According to PET-MAD-S 1.6 (machine-learned potential), Cd3Mg4S6Se (space group R3m) has a B0 of 57 GPa. According to PBEsol, Au2B (gold boride) (space group P6_3/mmc) has a B0 of 177 GPa. According to PBEsol, CoPtSi4 (space group P4/mmm) has a B0 of 176 GPa. At the PBEsol level, Ru2Rh4In5Ga intermetallic (space group I4mm) shows a B0 of 183 GPa.